Calculated properties

| crystal | case | method | remark | Φ_(surface+adsorbate) [eV] |
|---|---|---|---|---|
| bare Ta(110) surface | intact adsorbed MoCl5, adsorption density 0.81 nm⁻² | r2SCAN on r2SCAN+rVV10 geometries | at best metastable, as a reacted form is lower | 5.18 |
| bare NiSi(010), in the setting Pnma, whose b is the shortest axis | intact adsorbed SiMe2Cl2, coverage 0.89 per nm² | r2SCAN on r2SCAN+rVV10 geometries | the thin slab distorts; the surface is metastable, as it has a lower form; at best metastable, as a reacted form is lower | 3.59 |